[PBE0@PBE] monoclinic NaSbBr2Cl2 (No. 6): calculated band gap = 3.3 eV
[PBEsol] rhombohedral Mg2TiGeO6 (No. 146), +1.2% biaxial strain in the (0001) plane: volume = 10 Å³ per atom
[PBEsol] monoclinic ordered Cd0.25Mg0.75Te (No. 8): bulk modulus = 38 GPa
[CHGNet 0.3.0 (machine-learned potential)] CaSrO4 (I422), +1.5% uniaxial strain along [001] (remark: without LO-TO splitting): top optical phonon = 818 cm⁻¹
[PBEsol] tetragonal HfZr2GeO8 (No. 82), +1% biaxial strain in the (001) plane: energy relative to the unstrained cell = 3.168 meV/atom, mean in-plane stress, positive in tension = 4.919 GPa
[MACE-MPA-0 (machine-learned potential)] cubic LiNiAl2 (No. 225): lowest optical phonon at the zone centre (negative if imaginary) = 205.9 cm⁻¹
[PBE+D3] laffittite (AgHgAsS3), +1% biaxial strain in the (001) plane: mean electron mass = 0.52 electron masses
[PBEsol] orthorhombic PbSiCSn (No. 31): density of states within about 0.2 eV of the Fermi level = 0.368 states/eV per atom
[PBE] hexagonal Ti4SiPd (No. 187), on the lattice of Ru4SiPd (remark: doubtful): density of states within about 0.2 eV of the Fermi level = 0.803 states/eV per atom
[HSE03] In2AlP3 (I-4m2), on the lattice of In2AlAs3: calculated smallest direct gap = 1.031 eV
[HSE06@PBE] Pb2HfGeN4 (Cm), +3% uniaxial strain along [100], other dimensions held: calculated band gap = 2.6 eV
[LDA] orthorhombic ordered AlP0.75As0.25 (No. 38): bulk modulus = 85 GPa